{"compound": "ZnCoRhO4", "space_group": "P4_122", "method": "r2SCAN meta-GGA", "bulk modulus [GPa]": 213}
{"compound": "La2Lu(BO3)3", "space_group": "P2_1/c", "method": "r2SCAN meta-GGA", "bulk modulus [GPa]": 103}
{"compound": "Pb2PoTe", "space_group": "P4/mmm", "method": "r²SCAN+rVV10", "bulk modulus [GPa]": 43}
{"compound": "V2Mo2Fe2Si5", "space_group": "Ibam", "method": "r2SCAN meta-GGA", "bulk modulus [GPa]": 203}
{"compound": "Pr4BiPdTe3", "space_group": "R3m", "method": "r²SCAN+rVV10", "bulk modulus [GPa]": 66}
{"compound": "Ni3Be4Si2", "space_group": "R3m", "method": "DFT (PBEsol)", "bulk modulus [GPa]": 173}
{"compound": "Mg2HfTiN4", "space_group": "R-3m", "method": "r2SCAN meta-GGA", "bulk modulus [GPa]": 205}
{"compound": "CsRbInSb2", "space_group": "Pnma", "method": "r²SCAN+rVV10", "bulk modulus [GPa]": 14}
{"compound": "TaReP2", "space_group": "P-6m2", "method": "r2SCAN meta-GGA", "bulk modulus [GPa]": 235}
{"compound": "NdMn2Ge2", "space_group": "I4/mmm", "method": "r2SCAN meta-GGA", "bulk modulus [GPa]": 83}
{"compound": "SrCeCu2O4", "space_group": "C2/m", "method": "r²SCAN+U", "bulk modulus [GPa]": 95}
{"compound": "CoGe", "space_group": "P-62m", "method": "r2SCAN meta-GGA", "bulk modulus [GPa]": 176}
{"compound": "GaAlO3", "space_group": "Pna2_1", "method": "r2SCAN meta-GGA", "bulk modulus [GPa]": 212}
{"compound": "LiZn3", "space_group": "R32", "method": "r2SCAN meta-GGA", "bulk modulus [GPa]": 66}
{"compound": "As2SeS2", "space_group": "C2/c", "method": "r²SCAN+rVV10", "bulk modulus [GPa]": 18}
{"compound": "CsGeH3", "space_group": "R3m", "method": "r²SCAN+rVV10", "bulk modulus [GPa]": 13}
{"compound": "Mg4NiO5", "space_group": "R-3m", "method": "r²SCAN+U", "bulk modulus [GPa]": 173}
{"compound": "Ga4Al5BiSb6As2", "space_group": "P1", "method": "r2SCAN meta-GGA", "bulk modulus [GPa]": 57}
{"compound": "ferroelectric orthorhombic HfO2", "lab value": "HfO2 (PbCl2 type, Pnma): bulk modulus = 340 GPa", "method": "r2SCAN meta-GGA", "bulk modulus [GPa]": 222}
{"compound": "Zn2SnP2Te", "space_group": "I-4m2", "method": "r²SCAN+rVV10", "bulk modulus [GPa]": 68}
{"compound": "MoRuP8", "space_group": "P-31c", "system": "without spin polarization", "method": "r2SCAN meta-GGA", "bulk modulus [GPa]": 153}
{"compound": "Re8CuAl5", "space_group": "P4/nmm", "method": "r2SCAN meta-GGA", "bulk modulus [GPa]": 255}
{"compound": "BaSrCu4O4", "space_group": "I-4m2", "method": "r²SCAN+U", "bulk modulus [GPa]": 79}
{"compound": "ScZrN2", "space_group": "P-3m1", "method": "r2SCAN meta-GGA", "bulk modulus [GPa]": 236}
{"compound": "BaEr2PtO5", "space_group": "Pnma", "method": "r2SCAN meta-GGA", "bulk modulus [GPa]": 122}
{"compound": "AcSn3", "space_group": "Pm-3m", "method": "DFT-LDA", "bulk modulus [GPa]": 63}
{"compound": "CoNi6Cu", "space_group": "Fm-3m", "method": "r2SCAN meta-GGA", "bulk modulus [GPa]": 214}
{"compound": "BiCuO2", "space_group": "P2_1/m", "method": "r2SCAN meta-GGA", "bulk modulus [GPa]": 49}
{"compound": "2H-WS2", "lab value": "bulk modulus = 61 GPa", "method": "r²SCAN+rVV10", "bulk modulus [GPa]": 61}
{"compound": "ZnBi2", "space_group": "P4_12_12", "method": "r2SCAN meta-GGA", "bulk modulus [GPa]": 36}
{"compound": "LiCaTiTaO6", "space_group": "P2_1", "method": "r2SCAN meta-GGA", "bulk modulus [GPa]": 146}
{"compound": "Sr5Ru2O9", "space_group": "I4/mmm", "method": "r2SCAN meta-GGA", "bulk modulus [GPa]": 137}